First-principles data

[GAM] BaMgAg2In (space group I-4m2) (remark: doubtful: it includes the strain energy of another functional's geometry): E_form = 0.01 eV/atom